Computed values

bare Ir(111), surface Ir atom (bonded to H and 9 Ir; 0.1 Å above the adsorbate-free surface's top heavy atom) beside adsorbed atomic H, coverage 0.98 per nm² by r2SCAN on r2SCAN+rVV10 geometries => ground-state QTAIM charge of Ir -0.04 e, Bader charge on Ir in the core-hole state, including the charge of the hole -0.22 e